DFT results

crystal; method; remark; result
B transport along the Σ9 (221) symmetric [1-10]-tilt grain boundary in face-centered cubic Ir; r²SCAN; this method missed its lab check; "activation energy including any defect formation (along [1-10]) 0.31 eV; activation energy including any defect formation (along [11-4]) 3.35 eV; activation energy in the easiest direction minus the bulk's -2.09 eV; activation energy in the easiest direction minus the bulk's, plus the segregation energy -3.83 eV"
Ir diffusion in fcc Rh (bulk); RPBE; the same calculation in r2SCAN missed its lab check; activation energy including any defect formation 3.78 eV